DFT results

Ag2HfCl2Br4 (#12)
functional: GGA-PBEsol
conduction-band effective mass: 0.72 mₑ

YGa4AlN6 (P3m1)
functional: GGA-PBEsol
conduction-band effective mass: 0.21 mₑ

HgBiSbF8 (#8)
functional: AK13
conduction-band effective mass: 1.84 mₑ

Rb2LuGaBr6 (#148)
functional: HSE
conduction-band effective mass: 0.65 mₑ

Sr2SnO2SeS (#8)
functional: GGA-PBEsol
conduction-band effective mass: 0.28 mₑ

In3Al2P4Sb (#44)
functional: GGA-PBEsol
conduction-band effective mass: 0.10 mₑ

Al3Ga2NPAs3 (#8)
functional: HSE
conduction-band effective mass: 0.15 mₑ

LuInNb2O8 (#8)
functional: r²SCAN+D3(BJ)-ATM
conduction-band effective mass: 1.46 mₑ